Computed values

Crystal, System, Theory, Remark, Result
α-cristobalite SiO2(101) with 4.9 Si-CH3 per nm², "O atom (in O3; bonded to O, and to Si of the surface) of reacted O3 (turned into CH3O3 (with CH3 from the slab, on Si)), coverage 0.61 per nm²", HSE06 ΔSCF on r²SCAN+rVV10 geometries, "not checked against measurements; other products may be lower; less sure, as electrons probably drifted into a level that the hole pulls down", ΔBE(O 1s) vs. O bonded to O in O3(g) -3.74 eV
non-crystalline In–Ga–Zn oxide with [In]:[Ga]:[Zn] = 2:1:2, "O atom (neighbours Zn at 1.97 Å (which has 4 O), In at 2.13 Å (6 O), Zn at 2.13 Å (4 O), In at 2.15 Å (5 O); 2.89 Å from the defect) at an O vacancy (charge +2; the missing O was bonded to 2 Ga and 1 Zn; nearest metals Zn at 2.1 Å, Ga at 2.3 Å, Ga at 2.8 Å, Zn at 3.1 Å and In at 3.1 Å)", r²SCAN ΔSCF, "not checked against measurements; a learned potential made the glass; without the cell's charged background, about 0.2 eV higher per unit of positive charge", O 1s core-level binding energy shift relative to the O average in the defect-free film -0.38 eV